Computed values

Crystal  Symmetry  System  Method  Work function [eV]
InIrO4  P2/c  (100) surface plane  r²SCAN+rVV10  6.64
PbTb5Te4  I4/m  (001) surface  r²SCAN+rVV10  3.24